1. CsYCdSe₃ (Cmcm): DFT (r2SCAN) (∂Eg/∂T)_V at T ≈ 300 K (fixed cell, r²SCAN phonons) -0.658 meV/K
2. Ag₂BeSnSe₄ (I4̄): DFT (r2SCAN) (∂Eg/∂T)_V at T ≈ 300 K (fixed cell, r²SCAN phonons) -0.135 meV/K
3. ordered chalcopyrite ZnSnP₂: DFT (r2SCAN) (∂Eg/∂T)_V at T ≈ 300 K (fixed cell, r²SCAN phonons) -0.288 meV/K